Computed values

MACE-MPA-0+D3(BJ) (machine-learned potential) run on Ga2Al2P3Sb (Cm, No. 8) finished: bulk elastic modulus = 82 GPa
PET-OMat-S (machine-learned potential) run on Rh-Ir compound Rh4Ir (R-3m, No. 166) finished: bulk elastic modulus = 262 GPa
DFT-PBEsol run on Al-Pb compound Al8Pb (I4/mmm, No. 139), lattice fixed to that of Al8Ge finished: bulk elastic modulus = 105 GPa
BEEF-vdW run on Li2PdBr6 (lithium palladium bromide) (R-3, No. 148) finished: bulk elastic modulus = 13 GPa